We ran r2SCAN+rVV10 on the palladium indium telluride PdInTe₄ in Cmcm and found that its density is 6.94 g/cm³, its energy above competing phases is 143 meV/atom, its cohesive energy is 3.06 eV/atom and its states at Fermi level is 0.34 per eV per atom.

When the (211) surface of NiSb2 in Pnnm (no spin) is calculated with r²SCAN, the surface energy is 0.78 J/m2.

When Cs2RbCuWTeS4 in P21/m is calculated with r2SCAN+rVV10, the net magnetic moment is 0.00 μB/atom.

We ran r2SCAN+U on the cobalt thorium oxide CoThO₃ in Pnma and found that its density is 9.06 g/cm³ and its energy above competing phases is 99 meV/atom.

We ran r²SCAN on Na₃Sr₂Ca₂In₃O₁₀(1 3 1) in C2/m and found that its surface energy is 0.88 J/m2.

When intermetallic Ba₆RuSn₂(2 1 0) in Fm3̄m is calculated with r2SCAN+rVV10 (remark: perhaps lowered by a distortion), the surface energy is 0.48 J/m2.

We ran HSE06 on Na₁₄Cd₃Sb₄O₂₀ in P1 and found that its computed band gap is 3.49 eV.

When CsPr₅Ru₉Ir₃Si₁₀Bi₂ in Pmm2 is calculated with r²SCAN, the density is 8.61 g/cm³, the energy above competing phases is 61 meV/atom and the states at Fermi level is 0.48 per eV per atom.

We ran r2SCAN+rVV10 on YBiO in P4/nmm and found that its computed band gap is 0.00 eV.

We ran r²SCAN on the lead protactinium oxide PbPa₂O₆ in P3̄1m and found that its volume is 17.2 Å³/atom.

When Li₂Ga₂Ge₂Si₈Se₃ in P3̄m1 is calculated with r2SCAN+rVV10, the net magnetic moment is 0.00 μB/atom.

We ran r2SCAN+rVV10 on LiZnSnSbO₆ in R3 and found that its volume is 10.7 Å³/atom.